Calculated properties

crystal & case & method & remark & result \\
\hline
a-InGaZnO (In:Ga:Zn = 1:4:1) & Ga atom (neighbours O at 1.87, 1.87, 1.89, 2.00 and 2.26 Å; nearest metal Ga at 3.09 Å; 4.48 Å from the defect) at an O vacancy with one H 2.3 Å away (charge 0; as H on metal; the missing O was bonded to 1 In and 2 Ga; the metals nearest to the vacant site are Ga at 1.7 Å, Ga at 2.0 Å, In at 2.2 Å, Zn at 3.1 Å and Ga at 3.2 Å) & HSE06 on r2SCAN geometries & a learned potential made the glass; this form is never the stable one in HSE06 & local s spin magnetization inside the PAW sphere 0.004 electrons; l = 1 projected spin population in the atom's PAW augmentation sphere 0.003 electrons; d contribution to the atomic spin moment inside the PAW sphere 0.001 electrons \\
amorphous In-Ga oxide (In:Ga = 1:5) & H atom (neighbours Ga at 1.63 Å (which has 3 O), In at 2.36 Å (5 O); nearest O at 2.60 and 2.65 Å) at an O vacancy holding one H (charge 0; as H on metal; the missing O was bonded to 1 In and 2 Ga; nearest metals Ga at 1.8 Å, Ga at 2.2 Å, In at 2.2 Å, Ga at 2.9 Å and Ga at 3.3 Å) & LAK on r2SCAN geometries & a learned potential made the glass; it may ionize in a larger cell; this form is never the stable one in HSE06 & local s spin magnetization inside the PAW sphere 0.001 electrons \\
a-InGaZnO (In:Ga:Zn = 1:1:4) & Zn atom (neighbours O at 2.05, 2.09, 2.09 and 2.21 Å; H at 1.89 Å; nearest metal Ga at 2.90 Å; 1.7 Å from the defect) at an O vacancy holding one H (charge 0; as H on metal; the missing O was bonded to 1 Ga and 2 Zn; nearest metals Zn at 1.7 Å, Ga at 1.8 Å, Zn at 2.1 Å, Zn at 3.1 Å and Zn at 3.2 Å) & HSE06 on r2SCAN geometries & a learned potential made the glass; it may ionize in a larger cell; this form is never the stable one in HSE06 & local s spin magnetization inside the PAW sphere 0.007 electrons; l = 1 projected spin population in the atom's PAW augmentation sphere 0.013 electrons; d contribution to the atomic spin moment inside the PAW sphere 0.016 electrons \\
amorphous InGaO_x (In/Ga = 3/1) & Ga atom (neighbours O at 1.85, 1.85 and 1.91 Å; nearest metal In at 3.16 Å; 1.86 Å from the defect) with the most spin in its sphere at an O vacancy with one H 2.6 Å away (charge 0; as H on metal; the missing O was bonded to 2 In and 1 Ga; the metals nearest to the vacant site are Ga at 1.9 Å, In at 2.3 Å, In at 2.3 Å, Ga at 3.0 Å and In at 3.4 Å) & LAK on r2SCAN geometries & a learned potential made the glass; this form is never the stable one in HSE06 & local s spin magnetization inside the PAW sphere 0.118 electrons; l = 1 projected spin population in the atom's PAW augmentation sphere 0.112 electrons; d contribution to the atomic spin moment inside the PAW sphere -0.001 electrons \\
amorphous form of Ga$_{2}$O$_{3}$ & Ga atom (neighbours O at 1.82, 1.87, 1.97 and 1.98 Å; nearest metal Ga at 2.67 Å; 3.84 Å from the defect) at an O vacancy (charge +1; the missing O was bonded to 3 Ga; nearest metals Ga at 1.9 Å, Ga at 2.2 Å, Ga at 3.1 Å, Ga at 3.1 Å and Ga at 3.2 Å) & LAK on r2SCAN geometries & a learned potential made the glass; this form is never the stable one in HSE06 & local s spin magnetization inside the PAW sphere 0.038 electrons; l = 1 projected spin population in the atom's PAW augmentation sphere 0.044 electrons; d contribution to the atomic spin moment inside the PAW sphere 0.013 electrons \\
amorphous Ga-Zn oxide (Ga:Zn = 1:1) & Ga atom (neighbours O at 1.81, 1.89 and 1.89 Å; H at 1.83 Å; nearest metal Ga at 2.54 Å; 1.55 Å from the defect) at an O vacancy holding one H (charge 0; as H on metal; the missing O was bonded to 3 Ga; nearest metals Ga at 1.6 Å, Ga at 2.0 Å, Ga at 2.1 Å, Zn at 3.2 Å and Zn at 3.3 Å) & DFT (r2SCAN) & a learned potential made the glass; it may ionize in a larger cell; this form is never the stable one in HSE06 & local s spin magnetization inside the PAW sphere 0.042 electrons; l = 1 projected spin population in the atom's PAW augmentation sphere 0.046 electrons; d contribution to the atomic spin moment inside the PAW sphere 0.019 electrons \\
melt-quenched amorphous InGaZnO$_{4}$ (quench rate 270 K/ps) & O atom (neighbours Ga at 1.88 Å (which has 4 O), Zn at 2.11 Å (5 O), In at 2.19 Å (5 O), In at 2.19 Å (4 O); 4.16 Å from the defect) at an O vacancy holding one H (charge 0; as H on metal; the missing O was bonded to 2 In and 1 Zn; nearest metals In at 2.0 Å, Zn at 2.1 Å, In at 2.6 Å, Ga at 3.2 Å and Ga at 3.3 Å) & HSE06 on r2SCAN geometries & a learned potential made the glass; it may ionize in a larger cell; this form is never the stable one in HSE06 & local s spin magnetization inside the PAW sphere 0.011 electrons; l = 1 projected spin population in the atom's PAW augmentation sphere 0.045 electrons \\
amorphous GaZnO_x (Ga/Zn = 1/5) & Zn atom (neighbours O at 1.94, 1.96, 2.00 and 2.09 Å; nearest metal Ga at 2.86 Å; 4.67 Å from the defect) at an O vacancy with one H 2.4 Å away (charge 0; as H on metal; the missing O was bonded to 1 Ga and 3 Zn; the metals nearest to the vacant site are Ga at 1.7 Å, Zn at 2.1 Å, Zn at 2.1 Å, Zn at 2.5 Å and Ga at 3.2 Å) & HSE06 on r2SCAN geometries & a learned potential made the glass; this form is never the stable one in HSE06 & local s spin magnetization inside the PAW sphere 0.001 electrons; l = 1 projected spin population in the atom's PAW augmentation sphere 0.001 electrons; d contribution to the atomic spin moment inside the PAW sphere 0.001 electrons \\
amorphous In-Ga oxide (In:Ga = 1:1) & O atom (neighbours Ga at 1.85 Å (which has 4 O), Ga at 1.89 Å (4 O), In at 2.15 Å (3 O); 3.87 Å from the defect) at an O vacancy holding one H (charge 0; as H on metal; the missing O was bonded to 3 In and 1 Ga; nearest metals Ga at 2.1 Å, In at 2.5 Å, In at 2.7 Å, In at 3.2 Å and In at 3.2 Å) & LAK on r2SCAN geometries & a learned potential made the glass; this form is never the stable one in HSE06 & local s spin magnetization inside the PAW sphere 0.006 electrons; l = 1 projected spin population in the atom's PAW augmentation sphere 0.050 electrons \\